Computed values

* K2CuFe(CN)6 in C2/m: r²SCAN potassium electric field gradient (V_zz) -1.26 ×10²¹ V/m², η_Q(K) 0.13, magnitude of C_Q(K) 1.84 MHz, max. NQR freq. (K) 0.923 MHz, copper electric field gradient (V_zz) -16.0 ×10²¹ V/m², η_Q(Cu) 0.03
* Cs₄InCl₅ in I4: r2SCAN+rVV10 ab-plane effective electron mass 3.1 m_0, electron effective mass m_e* along the c direction 0.38 m_0
* Ba2InPuO6 in I4/m: r2SCAN+U electron occupation of the 5p subshell per barium atom 5.9, Ba 5p-band center vs. VBM (occupied states) -11.01 eV, electron occupation of the 5s subshell per indium atom 0.6, In 5s-band center vs. VBM (occupied states) -5.22 eV, electron occupation of the 5p subshell per indium atom 0.8, In 5p-band center vs. VBM (occupied states) -3.25 eV
* Hf₂PdPtSn₂ in Pm, recoil-free γ-ray resonance absorption by tin-119: r²SCAN site-averaged isomer shift δ_IS (CaSnO₃ or SnO₂ reference) 1.46 mm/s